First-principles data

At the HSE06 on r²SCAN+rVV10 geometries level, polar o-ZrO2 with 3.12% of the cations replaced by Be and 1.56% of the O sites left vacant as compensation ((111) epitaxial film, 0% biaxial strain, alloy modeled by one Zr31BeO63 SQS) (remark: not checked against measurements) shows a calculated band gap (counting any defect levels) of 5.14 eV.